Ca2NbO4 (Pbam); r2SCAN+rVV10; ρ: 4.42 g/cm3; formation energy with respect to competing phases: 74 meV/atom; cohesion energy: 6.37 eV per atom
Ti$_{5}$Ru (#123); r2SCAN; ρ: 5.75 g/cm3; formation energy with respect to competing phases: 56 meV/atom; cohesion energy: 5.19 eV per atom; DOS at E$_{F}$: 1.03 per eV per atom
Lu2Si2O7 (P43212); r2SCAN; ρ: 6.70 g/cm3; formation energy with respect to competing phases: 9 meV/atom; cohesion energy: 6.92 eV per atom [measured: Lu2Si2O7 (type C (monoclinic), C2/m): density = 6.02 g/cm³ (powder, 293 K, pycnometer)]
B2 ScPt (#221); r2SCAN; ρ: 11.25 g/cm3; formation energy with respect to competing phases: 15 meV/atom; cohesion energy: 6.16 eV per atom; DOS at E$_{F}$: 0.54 per eV per atom
BaHg$_{2}$Bi (#225); r2SCAN+rVV10; ρ: 10.21 g/cm3; formation energy with respect to competing phases: 31 meV/atom; cohesion energy: 2.14 eV per atom; DOS at E$_{F}$: 0.64 per eV per atom
Ga$_{7}$Ta$_{8}$ReF$_{48}$ (#1); r2SCAN; ρ: 4.61 g/cm3; cohesion energy: 5.05 eV per atom
TiNiSi-type MnNiGe; r2SCAN; ρ: 7.81 g/cm3; formation energy with respect to competing phases: 13 meV/atom; cohesion energy: 4.23 eV per atom; DOS at E$_{F}$: 0.45 per eV per atom
Zr2NbGe2 (P4/mbm); r2SCAN; ρ: 7.55 g/cm3; formation energy with respect to competing phases: 17 meV/atom; cohesion energy: 5.95 eV per atom; DOS at E$_{F}$: 0.38 per eV per atom